Simulation summary

According to LDA+U, trigonal BaHfTa2O8 (P-3m1) has a volume of 17.3 Å³ per atom.
At the DFT-PBEsol level, hexagonal ErZnSn (P63/mmc) shows a net moment of 0.81 μB per atom.
At the DFT-PBEsol level, hexagonal W2AlC (P63/mmc) shows a volume of 13.1 Å³ per atom.
At the rVV10 level, monoclinic C18H10Cl2Sb2O4 (P21/c) shows an energy of formation of -0.18 eV per atom.
At the DFT-PBEsol level, Zr3CrAl3Si2 (P-62m) (remark: without LO-TO splitting) shows a top optical phonon of 382 cm⁻¹.
According to vdW-DF2, tetragonal Ru2CoNiAl4 (I-4m2) has an energy of formation of -0.67 eV per atom.
At the DFT (LDA) level, tetragonal La2FeAlO6 (P4/mmm) shows a density of states within about 0.2 eV of the Fermi level of 0.272 states/eV per atom, a spin polarisation near the Fermi level of -69.68 % and a largest spin moment on one atom of 3.629 μB.
According to MACE-MPA-0 (machine-learned potential), gamma-titanium monoaluminide (P4/mmm) (ε_[001] = -0.5%, uniaxial) has an energy relative to the unstrained cell of 0.122 meV/atom and a uniaxial stress, positive in tension of -0.482 GPa.